| compound | space group | case | method | remark | result |
|---|---|---|---|---|---|
| beta-gallium oxide | - | (F_O–Li_Ga) defect complex | DFT-r2SCAN | - | (+2/+1) double donor level above the valence band -0.51 eV; (+1/0) donor level above the valence band 0.32 eV; (0/-1) acceptor level above the valence band 0.60 eV |
| stannite-type CZTS | - | Al_Zn | r2SCAN with HSE06 band edges | - | (+1/0) donor level above the valence band 1.14 eV; (+1/0) donor level below the conduction band 0.02 eV |
| anorpiment (arsenic trisulfide) | - | Mg_As, on the 2i (0.06, 0.14, 0.33) site | DFT-HSE06 | - | (+1/-1) transition level above the valence band 1.07 eV; (+1/-1) transition level below the conduction band 1.57 eV |
| IrRhHf2As2 | Pm | Vac_Ir, Wyckoff position 1b at (0.69, 0.5, 0.56) | DFT-HSE06 | - | (+1/0) donor level above the valence band 0.56 eV; (+1/0) donor level below the conduction band 0.00 eV |
| BaAl4O7 | Pmn21 | Al vacancy, site 4b at 0.25 0.18 0.47 | r2SCAN with HSE06 band edges | further charges may be stable | (+2/+1) double donor level above the valence band 0.86 eV; (+2/+1) double donor level below the conduction band 5.20 eV; (+1/0) donor level above the valence band 1.94 eV; (+1/0) donor level below the conduction band 4.12 eV; (0/-1) acceptor level above the valence band 2.15 eV; (0/-1) acceptor level below the conduction band 3.91 eV |
| antifluorite magnesium germanide | Fm-3m | N_Ge | DFT-HSE06 | - | (+1/0) donor level above the valence band 0.51 eV; (+1/0) donor level below the conduction band 0.00 eV |
| Bi2O5Te | Aem2 | Sb_Te | DFT-HSE06 | - | (+1/-1) transition level above the valence band 1.16 eV; (+1/-1) transition level below the conduction band 1.98 eV |
| C | Fd-3m | interstitial Pd | r2SCAN with HSE06 band edges | - | (+2/+1) double donor level above the valence band 0.13 eV; (+2/+1) double donor level below the conduction band 5.18 eV; (+1/0) donor level above the valence band 0.88 eV; (+1/0) donor level below the conduction band 4.42 eV; (0/-1) acceptor level above the valence band 3.81 eV; (0/-1) acceptor level below the conduction band 1.50 eV |
| Cs2I4O11 | P21/c | interstitial H | DFT-HSE06 | - | (+1/-1) transition level above the valence band 2.69 eV; (+1/-1) transition level below the conduction band 1.64 eV |
| baddeleyite-type hafnium oxide | - | (Sr_Hf–Sr_Hf) defect complex | DFT-r2SCAN | the host may rearrange around Sr_Hf–Sr_Hf(+1); a lower state of Sr_Hf–Sr_Hf(+1) may be missing; the host may rearrange around Sr_Hf–Sr_Hf(0) | (+1/0) donor level above the valence band 0.10 eV |
| orthorhombic silver indium sulfide | - | In_S, on the 4a site, fractional coordinates 0.09, 0.13, 0.38 | DFT-HSE06 | further charges may be stable | (+3/+1) transition level above the valence band 0.55 eV; (+3/+1) transition level below the conduction band 1.06 eV; (+1/0) donor level above the valence band 1.48 eV; (+1/0) donor level below the conduction band 0.12 eV |
| bismuth oxyiodate | Pca21 | H_i | r2SCAN+rVV10 with HSE06 band edges | - | (+1/-1) transition level above the valence band 2.39 eV; (+1/-1) transition level below the conduction band 1.15 eV |